When Ca2NI (#194) is calculated with r2SCAN+rVV10, the incompressibility is 58 GPa. We ran r2SCAN+rVV10 on a ScS(100) (Fm-3m)/ThOTe(001) (P4/nmm) stack and found that its d_min (film–substrate) is 3.27 angstrom and its interface dipole barrier is -1.80 eV. When an AlP(110) (F-43m)/CuInS2(110) (I-42d) junction, lattice match 2 is calculated with r2SCAN+rVV10 with HSE06 band edges, the valence band offset E_v(AlP) − E_v(CuInS2) is -0.494 eV and the conduction band offset E_c(AlP) − E_c(CuInS2) is 0.583 eV. When a ZrSiSe(001) (P4/nmm)/Bi4Ge3O12(100) (I-43d) stack is calculated with r2SCAN+rVV10 (remark: this method failed a lab check: work of separation), the W_sep is 0.574 J/m². When a Dy2O3(110) (Ia-3)/Sb2TeSe2(0001) (R3m) stack is calculated with r2SCAN+rVV10, the W_sep is 0.439 J/m², the d_min (film–substrate) is 2.74 angstrom and the interface dipole barrier is -0.232 eV. When orthorhombic copper cadmium germanium sulfide is calculated with DD-r2SCANH with spin-orbit coupling, the energy by which the lowest direct gap exceeds the band gap with the DD-r2SCANH functional is 0.00 eV. We ran r2SCAN+rVV10 on Im-3m Na(110) on Pbcn CaB2O4(001) (remark: this method failed a lab check: work of separation) and found that its W_sep is 0.259 J/m². When WO3(001) (P4/nmm) contacted by PrCd(100) (Pm-3m) is calculated with r2SCAN+rVV10 with HSE06 band edges (remark: this method failed a lab check: a barrier's change between two metals on one substrate; 4f levels left out), the E_c − E_F at the interface is -0.990 eV and the E_F − E_v at the interface is 2.65 eV. When an Au/BP(110) stack is calculated with DFT-r2SCAN, the interfacial energy is 1.49 J/m². When a CoGa(111) (Pm-3m)/Ag2BaSnSe4(010) (I222) stack is calculated with r2SCAN+rVV10, the d_min (film–substrate) is 2.30 angstrom and the interface dipole barrier is -0.468 eV. When Fm-3m PtIn2(110) on Im-3m W(110), fit 2 is calculated with r2SCAN+rVV10, the W_sep is 3.75 J/m², the d_min (film–substrate) is 2.69 angstrom and the ΔΦ (PtIn2 relative to W) is -0.496 eV. We ran HSE06 + SOC on In0.1875Al0.125Ga0.6875As0.375P0.625/Al0.625Ga0.375As0.8125P0.1875 on GaAs(001) and found that its conduction band offset E_c(Al0.625Ga0.375As0.8125P0.1875) − E_c(In0.1875Al0.125Ga0.6875As0.375P0.625) is -0.0360 eV, its valence band offset E_v(In0.1875Al0.125Ga0.6875As0.375P0.625) − E_v(Al0.625Ga0.375As0.8125P0.1875) is 0.140 eV, its theoretical E_g(In0.1875Al0.125Ga0.6875As0.375P0.625) is 1.82 eV and its theoretical E_g(Al0.625Ga0.375As0.8125P0.1875) is 1.92 eV.